First-principles data

Calculations on tetragonal NaLi2CuZrSe4 (space group P-42m, No. 111) with rVV10 yield an electron effective mass of 0.86 mₑ.
Calculations on SnGe7Se8 (space group Cm) with rev-vdW-DF2 yield a unit-cell parameter a of 8.845 angstrom, a unit-cell edge length b of 7.846 angstrom, a unit-cell edge length c of 11.07 angstrom, a crystallographic density Dx of 5.442 g/cm^3, an average nearest-neighbor distance ⟨dNN⟩ of 2.600 angstrom and a β (conventional cell) of 90.11 °.
Calculations on hexagonal carborundum (space group P63/mmc, No. 194) with rSCAN (remark: doubtful: it includes the strain energy of another functional's geometry) yield an energy relative to the Cm phase of 40.42 meV per atom.
With r2SCAN, we obtain for fluorite-type magnesium difluoride (space group Fm-3m, No. 225) an εs of 9.6. In experiments on MgF2 (tetragonal, P42/mnm), the static permittivity is 5.165 (at 32.9 GHz).
With PBEsol, we obtain for rhombohedral Li8WO6 (space group R-3, No. 148) (-1.5% (0001) biaxial strain) a unit-cell parameter a of 5.289 angstrom, a unit-cell edge length c of 15.47 angstrom, a crystallographic density Dx of 4.457 g/cm^3, an average nearest-neighbor distance ⟨dNN⟩ of 1.892 angstrom, a shortest Li nearest-neighbour distance of 1.838 angstrom and a maximum first-shell bond length around lithium of 2.535 angstrom.
With vdW-DF, we obtain for orthorhombic TaNbN2 (space group Pmma, No. 51) (+1% strain along [010], no Poisson relaxation) a DOS near EF (about ±0.2 eV) of 0.183 states/eV per atom.
Calculations on rhombohedral ZrMoN2 (space group R-3m, No. 166) (+1.5% (10-10) biaxial strain) with PBE (remark: doubtful) yield an E(ε) − E(0) of 5.752 meV per atom.
Calculations on hexagonal PbGe (space group P63mc, No. 186) with r2SCAN yield a B0 of 43 GPa.
Calculations on trigonal Zr4Al2CN (space group P-3m1, No. 164) (uniaxial strain ε = -4.5% along [11-20]) with PW91 yield a DOS near EF (about ±0.2 eV) of 0.376 states/eV per atom.
Calculations on cubic PbHfO3 (space group Pm-3m) with PBE yield a Voigt-Reuss-Hill Poisson ratio ν_VRH of 0.279, a vL (polycrystal) of 5.312 km/s, a transverse elastic wave velocity in the polycrystal of 2.942 km/s and a Debye temperature from elastic constants of 400.3 K.
With PBEsol, we obtain for monoclinic AgCu7O4 (space group C2/m, No. 12) (under biaxial strain of +4.5% in the (001) plane, other dimensions fixed) an electron effective mass of 1.31 mₑ.
With PBEsol, we obtain for tetragonal aluminium orthovanadate (space group P-421m, No. 113) (external pressure of 16 GPa) a (V − V0)/V0 of -7.811 %.